Simulation summary

Hf2GeN2O3 [Cmc21]
functional: GGA-PBEsol
remark: doubtful
mh* (harmonic average over directions): 2.203 m_e

Hf2CN [P4/mmm, #123]
functional: r²SCAN
volume: 12.0 A^3/atom

Sb2Te3 [Pnma, #62], two-dimensional structure, 1-layer slab
functional: MACE-MPA-0+D3(BJ) (machine-learned potential)
ΔEf: 0.05 eV per atom

HfTi3 [P63/mmc], (0001) surface, 4.7 Å film
functional: r²SCAN
density of states N(E) averaged over approximately EF ± 0.2 eV: 1.645 states/eV per atom

WIrO4 [Cmmm], (010) surface, 13.4 Å film
functional: GGA-PBEsol
density of states N(E) averaged over approximately EF ± 0.2 eV: 0.354 states/eV per atom

HfZrAs4 [Pmn21, #31], Vac_As (q = 0) defect (next to 2 As, 2 Hf and 3 Zr), 24 atoms/cell
functional: RPBE
density of states N(E) averaged over approximately EF ± 0.4 eV: 0.291 states/eV per atom

HfW2CrN2 [P4mm]
functional: GGA-PBEsol
remark: doubtful: it includes the strain energy of another functional's geometry
ΔEf: -0.85 eV per atom

Ga5N2P2As(11-20) slab [R3m, #160], 7.2 Å slab
functional: r²SCAN
remark: doubtful: it includes the strain energy of another functional's geometry
surface energy γ: 0.40 J m-2

CdHgZn2S4(010) slab [Cm, #8], 5.9 Å slab
functional: GGA-PBE
VBM depth below vacuum: 5.84 eV

Sb2Se3 [Pnma]
functional: vdW-DF-cx
calculated E_gap: 0.80 eV
experimental value: band gap 1.2 eV (orthorhombic, 0 K, approximate)

Ba2Li2CS [P-6m2], (11-20) surface, 4.1 Å film
functional: r²SCAN
surface energy γ: 0.37 J m-2

In2GaAsSb2(11-20) slab [P3m1, #156], 4.5 Å slab
functional: HSE
VBM depth below vacuum: 5.33 eV

CsKBr2 [R-3m, #166], O_i (q = 0) defect, 28 atoms/cell
functional: HSE06@PBE
calculated largest energy gap near the Fermi level: 4.575 eV
calculated energy separation between the highest filled and lowest empty states: 4.575 eV

hafnon (HfSiO4), Si_Hf (q = 0) defect, 36 atoms/cell
functional: PBE0@PBE
calculated largest energy gap near the Fermi level: 5.851 eV
calculated energy separation between the highest filled and lowest empty states: 5.851 eV
experimental value: undoped HfSiO4 (amorphous): band gap 6.0 eV

Sn3GeS7Se [P3m1]
functional: PET-OMAD-S+D3(BJ) (machine-learned potential)
bulk modulus B0: 46 GPa

AgCu7O4 [P2/m, #10], N_O defect (4-fold site), on 1 of 8 sublattice sites
functional: GGA-PBE
remark: doubtful: it includes the strain energy of another functional's geometry
substitution energy E_sub: 2.26 eV

GeCSi6 [Cm]
functional: GFN1-xTB (tight binding)
volume: 19.2 A^3/atom

B1 ZrN
functional: GGA-PBEsol
polycrystalline Poisson's ratio ν (Hill average): 0.254
longitudinal sound speed in the polycrystalline material: 8.075 km s⁻¹
aggregate shear-wave velocity VS: 4.638 km s⁻¹
Debye temperature ΘD from the average sound velocity: 673.4 K
experimental value: Poisson's ratio 0.25, Debye temperature 515 K (B1, calorimetric, computed per mole of metal atoms only, low-temperature specific heat)

ScGaN2(11-20) slab [P3m1, #156], 8.5 Å slab
functional: vdW-DF-C09
calculated lowest direct band-gap energy E_dir: 1.793 eV

ScSbSe2Te [R3m, #160]
functional: SevenNet-l3i5+D3(BJ) (machine-learned potential)
lowest zone-center optical phonon frequency (negative if imaginary): 46.41 cm^-1

InGaS2 [Pmn21, #31], Vac_S (q = 0) defect (next to 3 In), 32 atoms/cell
functional: HSE06@PBE
remark: doubtful
calculated largest energy gap near the Fermi level: 1.203 eV
calculated energy separation between the highest filled and lowest empty states: 1.203 eV

MgZn3O4(010) slab [Cm, #8], 4.9 Å slab
functional: r²SCAN
VBM depth below vacuum: 5.89 eV

AgSn2(110) slab [I4/mmm, #139], 6.8 Å slab
functional: GGA-PBE
surface energy γ: 0.46 J m-2

WMoN2 [P3m1, #156], B_N defect (site 3 of 4), dopant: B, 6.25%
functional: GGA-PBE
density of states N(E) averaged over approximately EF ± 0.4 eV: 0.365 states/eV per atom

Si6C5Ge [Cm, #8], Cu_i (q = 0) defect, 24 atoms/cell
functional: GGA-PBE
max. displacement of host atoms: 0.718 Å

trigonal Te [P3221]
functional: r2SCAN+D3(BJ)
calculated largest energy gap near the Fermi level: 0.308 eV
calculated energy separation between the highest filled and lowest empty states: 0.308 eV
experimental value: band gap 0.34 eV (bulk)

CrFe2(10-10) slab [P-3m1, #164], 3.4 Å slab
functional: MEAM (force field)
surface energy γ: 2.68 J m-2

layered LiCoO2(11-20) slab, 8.4 Å slab
functional: GGA-PBEsol
surface energy γ: 2.38 J m-2

RuNi2Si6(001) slab [Immm, #71], 11.7 Å slab
functional: PET-OMat-S (machine-learned potential)
surface energy γ: 1.45 J m-2

Cu3Ti-type Cu3Sn
functional: PBEsol+D3(BJ)
remark: doubtful: it includes the strain energy of another functional's geometry
ΔEf: -0.06 eV per atom
experimental value: formation enthalpy -0.085 eV/atom (orthorhombic Cu3Ti type)

Sn4PbGeTe6 [C2/m, #12]
functional: r²SCAN
ΔEf: -0.25 eV per atom

MnCo2Ni(110) slab [Pmm2, #25], 8.2 Å slab
functional: MEAM (force field)
surface energy γ: 1.65 J m-2